DFT results

r2SCAN meta-GGA run on Zn3Ti2N4 (I4/mmm) finished: E_form = -0.71 eV atom⁻¹
r2SCAN meta-GGA run on MgNpRuO6 (P321) (remark: the magnetic order is undecided) finished: largest atomic magnetic moment = 1.23 μB, magnetization = 0.26 T
HSE06 hybrid DFT run on LiAl(CO3)2 (R-3) finished: computed E_gap = 6.81 eV
r²SCAN+rVV10 run on LaBi3O6 (C2) finished: magnetic moment = 0.00 μB per atom
PBEsol+DMFT at 600 K, paramagnetic run on Sr2La3Cr2Ti2N10 (I4/mmm) finished: DMFT mass enhancement = 1.67, DMFT Sommerfeld coefficient per mole of formula units = 33.4 mJ/(mol K²), maximum instantaneous local moment along a single axis (DMFT) = 2.00 μB, largest screened local moment along one axis from paramagnetic DMFT = 0.84 μB, computed paramagnetic-phase band gap from dynamical mean-field theory = 0.0 eV
r²SCAN+rVV10 run on RuSF2 (C2/m) finished: E_form = -1.45 eV atom⁻¹
r²SCAN with spin-orbit coupling run on Bi4PoTe4Se (C2/m) finished: E_inv (r2SCAN, negative for inverted bands) = -0.62 eV
r²SCAN+U run on MnRhZrO5 (P21/c) finished: largest atomic magnetic moment = 3.49 μB, magnetization = 0.00 T, E(lowest non-FM order) − E(FM) = -1 meV per magnetic atom
r2SCAN meta-GGA run on Fe3Ga5O12 (R3) finished: E_form = -1.90 eV atom⁻¹
r2SCAN meta-GGA run on CaBe(CO3)2 (C2/c) finished: E_form = -2.23 eV atom⁻¹
r2SCAN meta-GGA run on Mg3SbN (Pm-3m) finished: calculated density = 4.23 g/cm3, E_coh = 3.25 eV atom⁻¹
a test of r²SCAN+rVV10's magnetic order (no splitting calculated) run on VTe (P63/mmc) (remark: not an altermagnet) finished: mean altermagnetic spin-splitting energy calculated with the HSE06 hybrid functional = 0.000 eV
r2SCAN meta-GGA run on ZnSi2O5 (C2221) finished: E_form = -2.63 eV atom⁻¹
DFT (PBEsol) run on Ta2VC2 (R-3m), compare: mixture finished: GGA-PBEsol atomic volume = 11.68 Å3/atom, E_form at the PBEsol level = -0.596 eV atom⁻¹
r²SCAN+U run on Ca2Cu3Mn3Ti2Tc6O24 (P1) finished: V/N = 10.7 Å3/atom
HSE06 hybrid DFT run on AlGe3N5 (P21) finished: computed direct gap Eg^dir = 3.88 eV, calculated density = 4.77 g/cm3
r2SCAN meta-GGA run on Ru3O4 (P21/c) finished: largest atomic magnetic moment = 0.74 μB, magnetization = 0.00 T, absolute DOS spin polarization at EF = 0.00 %
r²SCAN+U run on Be4NiO5 (Pmn21) finished: incompressibility = 218 GPa
r2SCAN meta-GGA run on Ge6Sb (R-3m) finished: E_form = 0.03 eV atom⁻¹
r2SCAN meta-GGA run on Mo5N4 (Pmmn) finished: E_form = -0.46 eV atom⁻¹
r2SCAN meta-GGA run on NiBTe3 (P-1) finished: calculated density = 6.30 g/cm3, signed distance to the hull of all other phases (positive above) = 53 meV atom⁻¹, E_coh = 3.61 eV atom⁻¹, DOS at the Fermi level = 0.34 per eV per atom
r2SCAN meta-GGA run on Ta4Zn3 (P6/mmm), no spin finished: V/N = 15.9 Å3/atom
r2SCAN meta-GGA run on HfTi7 (Im-3m), (100) surface finished: surface energy σ = 1.74 J/m^2
DFT (PBEsol) run on MoMn (Fd-3m) finished: E_form = 0.15 eV atom⁻¹